Computed values

compound	system	functional	remark	nuclear quadrupole coupling constant C_Q of ¹⁷O [MHz]
amorphous form of InGaZnO₄	O atom (bonded to 4 Zn; 2.58 Å from the defect) at an O vacancy holding one H (charge +1; as H on metal; the missing O was bonded to 1 Ga and 2 Zn; nearest metals Zn at 1.9 Å, Zn at 2.1 Å, Ga at 2.1 Å, Zn at 2.8 Å and In at 3.3 Å)	LAK on r2SCAN geometries	such values missed their lab check; a learned potential made the glass; includes a lasting rearrangement of the glass	-1.76